{"compound": "Y2Cr2CSi2", "space_group": "C2/m", "system": "Ge_Si, 1 out of 8", "method": "r2SCAN meta-GGA", "ΔE_sub [eV]": 0.08}